DFT results

crystal, method, remark, result
an adatom of O on free-standing monolayer WS2 (2H) under 4% biaxial tension, HSE, not checked against measurements, "E_f(q = 0), O2 gas reference -0.30 eV"
Au on Mo's site in free-standing monolayer 2H-MoS2, HSE, not checked against measurements, "E_f (q = 0, fcc Au and bcc Mo references) 7.59 eV"
aluminum atom replacing molybdenum in a free-standing 2H-MoSe2 monolayer, HSE, "a lower bound, as the guest's own compounds aren't counted; not checked against measurements", "defect formation energy in the neutral charge state, Mo-rich limit, bulk fcc Al as the Al reservoir 2.87 eV; defect formation energy in the neutral charge state, Se-rich limit, bulk fcc Al as the Al reservoir 0.56 eV"
Zr substitutional at the Hf site of freestanding single-layer 1T-HfSe2, HSE, not checked against measurements, formation energy when neutral (from hcp Zr and hcp Hf) -0.05 eV
interstitial cobalt within the layer of free-standing single-layer 1T-SnS2, r2SCAN+rVV10, the same atoms are lower as another defect; not checked against measurements, neutral-defect formation energy with μ_Co from hcp Co 1.61 eV
Ti adatom on free-standing monolayer GeS (puckered), HSE, the same atoms are lower as another defect; not checked against measurements, neutral-defect formation energy with μ_Ti from hcp Ti 1.13 eV
substitutional Re at the W site in a freestanding 2H-WSe2 monolayer under a tensile biaxial strain of 2%, r2SCAN+rVV10, not checked against measurements, "E_f(q = 0), μ_Re = μ(hcp Re), μ_W = μ(bcc W) 1.48 eV"
O on Te's site in free-standing monolayer 2H-MoTe2, r2SCAN+rVV10, "a lower bound, as the guest's own compounds aren't counted; not checked against measurements", neutral dopant formation energy in Mo-rich conditions with O2(g) as the O reference -2.18 eV; neutral dopant formation energy in Te-rich conditions with O2(g) as the O reference -1.85 eV